DFT results

crystal & symmetry & system & measured & functional & remark & result \\
\hline
Hf3ZrN4 & P63/mmc & (10-10) surface & - & r2SCAN & - & WF 2.8 eV \\
tetragonal intermetallic LiMg$_2$Ga$_4$ & No. 139 & - & - & r2SCAN & - & formation energy -0.1 eV per atom \\
MgNi & Fd-3m & - & - & r2SCAN & - & density 4.67 g/cm3; E$_{hull}$ (compound itself excluded from the hull) 8 meV atom⁻¹; cohesive energy 3.32 eV per atom; DOS at E$_F$ 0.72 per eV per atom \\
KFeSiO4 & Pna21 & - & - & r2SCAN+U+rVV10 & - & formation energy -2.4 eV per atom \\
rhombohedral intermetallic ScZr$_7$Ru (11-23) surface & No. 146 & - & - & r2SCAN & - & surface energy γ 1.7 J/m^2 \\
tetragonal technetium aluminum germanide (TcAlGe) & No. 129 & - & - & r2SCAN & - & atomic volume 14 A^3/atom \\
KAgThS3 & Cmcm & - & - & HSE06 & - & calculated lowest direct bandgap 3.40 eV \\
Cs2MnO4 & Pnma & - & - & r2SCAN+U & - & rigidity modulus 12 GPa; Young's modulus E 32 GPa \\
Ta3Ni2Be7 & R-3m & - & - & r2SCAN & - & formation energy -0.3 eV per atom \\
NaTiO(AsO4) & P21/c & - & - & HSE06+D3 & - & calculated lowest direct bandgap 4.98 eV; density 4.00 g/cm3 \\
HfTiNb2O6N2 & P-1 & - & - & r2SCAN & - & density 6.94 g/cm3 \\
cubic cerium monosulfide (100) surface & No. 225 & - & CeS (phase not stated): work function 3.66 eV (1500 K, thermionic emission) & r2SCAN & - & WF 2.2 eV \\
Ir2Sb3 & P63/mmc & (10-10) surface & - & PBEsol & - & surface energy γ 0.7 J/m^2 \\
Te2SeO7 & Pmn21 & - & - & r2SCAN+D4 & without LO-TO splitting & ω$_{max}$(Γ) 909 cm^-1 \\
Ga3Rh5O12 & R3 & - & - & r2SCAN & - & K$_0$ 241 GPa \\
Pb2HfO4 & P42/mbc & - & - & r2SCANh & - & formation energy -2.3 eV per atom \\
Mg2In4Se3S5 & Cm & - & - & HSE06 & - & calculated band gap 1.4 eV \\
tetragonal lanthanum bismuth telluride (La$_3$Bi$_2$Te$_3$) & No. 139 & - & - & the Boltzmann equation for a metal (on r2SCAN's electron-phonon coupling, with PBEsol's spin-orbit correction) & - & electron mean free path λ at 300 K (r2SCAN, with any SOC correction) 11.7 nm; phonon contribution to the electrical resistivity at 300 K at the r2SCAN level, with any spin-orbit coupling (SOC) correction included 27.51 μΩ-cm; 300 K resistivity of 8-nm-wide square nanowires from r2SCAN, corrected for spin-orbit interaction where applicable 46.8 μΩ-cm; Drude relaxation time at 300 K (r2SCAN, with any spin-orbit correction) 12.2 fs; ratio of the resistivity along the least conductive direction to that along the most conductive 112.66; electrical resistivity due to phonon scattering at 300 K along the least resistive direction 18.42 μΩ-cm \\
orthorhombic thallium copper selenide (TlCuSe$_4$) & No. 19 & - & - & r2SCAN+rVV10 & - & density 6.53 g/cm3; E$_{hull}$ (compound itself excluded from the hull) 17 meV atom⁻¹; cohesive energy 3.06 eV per atom \\
orthorhombic scandium vanadium cobalt boride (ScVCoB$_6$) & No. 55 & (231) facet, nonmagnetic calculation & - & r2SCAN & - & surface energy γ 2.4 J/m^2 \\
Sb(BO3)(TeO3) & P-1 & - & - & r2SCAN+rVV10 & - & calculated lowest direct bandgap 3.27 eV \\
triclinic Ta$_4$PdCs$_6$Cl$_4$F$_{24}$ & No. 2 & - & - & r2SCAN+rVV10 & - & magnetic moment 0.0 μB per atom \\
rhombohedral magnesium silver boride (Mg$_2$AgB$_2$) & No. 166 & - & - & r2SCAN & - & magnetic moment 0.0 μB per atom \\
rhombohedral S$_6$As$_4$O$_6$ (21-34) surface & No. 166 & - & - & r2SCAN+rVV10 & - & surface energy γ 0.2 J/m^2 \\